isolated system of one neutral magnesium atom and one neutral iodine atom, lowest electronic state found, relative to the separate atoms by scalar-relativistic ωB97M-V (remark: not checked against measurements) → interaction energy (0.2 Å apart) 11144.5 eV, interaction energy (0.25 Å apart) 6878.2 eV, interaction energy (0.3 Å apart) 4583.0 eV, interaction energy (0.35 Å apart) 3194.4 eV, interaction energy (0.4 Å apart) 2262.5 eV, interaction energy (0.45 Å apart) 1637.3 eV
Ga-doped wurtzite Al0.75Sc0.25N with Ga on 16.7% of cation sites, (0001) film at +2% biaxial strain, one quasi-random Al28Sc12Ga8N48 cell, single domain by DFT-LDA (remark: not checked against measurements) → piezoelectric constant e33 2.88 C/m², piezoelectric constant e31 -0.67 C/m², piezoelectric constant e15 -0.19 C/m², piezoelectric constant e31,f of a clamped film -2.53 C/m²
amorphous phase of In-Ga-Zn-O with 1:1:4 cation stoichiometry, O atom (bonded to 1 Ga and 3 Zn; 3.57 Å from the defect) at an O vacancy (charge +2; the missing O was bonded to 1 Ga and 3 Zn; nearest metals Zn at 1.8 Å, Zn at 2.3 Å, Zn at 2.3 Å, Ga at 2.3 Å and Ga at 3.2 Å) by LAK on r²SCAN geometries (remark: such values missed their lab check; a learned potential made the glass; includes a lasting rearrangement of the glass) → quadrupole coupling C_Q of ¹⁷O 1.02 MHz
non-crystalline SiBCN with 8 atom % H (represented by Si28B24N54C8H10), one CO molecule, at one cell's bottleneck, in a ring of 8 Si, 3 B and 11 N atoms, centred 2 Å from the nearest atom of the undisturbed glass, closest contact O to H 2.20 Å by transition-state theory on r²SCAN+rVV10 (remark: not checked against measurements; the glass is a bond-switching model; for the intact gas, which may also react with the glass; uncertain by an order of magnitude or more; a real film may be far more permeable) → log10 of the permeability in mol/(m s Pa) (that cell's, dilute gas, 200 °C) -26.6, log10 of the permeability in mol/(m s Pa) (that cell's, dilute gas, 400 °C) -23.3